Computed values

Calculations on AlInTe3 (#9) with at 0 K, r²SCAN yield a largest linear electro-optic coefficient at constant strain of 10.32 pm/V, a maximum clamped electro-optic figure of merit n³r of 249.7 pm/V and a clamped (n³r/ε)_max with ε along the field of 20.46 pm/V. With HSE, we obtain for Zn2NF (Pmc21) a computed minimum direct band gap of 2.65 eV.